Simulation summary

According to rev-vdW-DF2, SiH2Cl2 adsorbed on Cu(100), with half a layer of Cl in fourfold hollows (c(2×2)) (coverage 0.99 per nm², intact) (remark: not checked against measurements) has an adsorption energy, defined as E(adsorbate/surface) − E(surface) − E(free adsorbate) of -0.29 eV.